Q: What does r2SCAN give for Bi1 C2 Cl4 N3 [Cmcm] (remark: doubtful: it includes the strain energy of another functional's geometry)?
A: The enthalpy of formation is 0.06 eV per atom.